{"compound": "V-substituted 2H-MoTe2 (P63/mmc, 3.12% of Mo replaced, N_V = 4.1×10²⁰ cm⁻³)", "system": "bulk layered material, ordered neutral dopants, lattice constants fixed at pristine r2SCAN+rVV10 values, SOC neglected", "method": "TASK on r²SCAN+rVV10 geometries", "remark": "the same calculation in HSE06 missed its lab check; the sampled k-points may miss some valleys", "optical gap widening in a charged cell of the undoped host with as many holes and a uniform negative background [eV]": 0.087, "optical effective mass for the same hole doping modelled by a uniform neutralising background instead of dopants [mₑ]": 1.11, "unscreened Drude plasma frequency of the pure host with equivalent jellium-compensated hole doping [eV]": 0.711}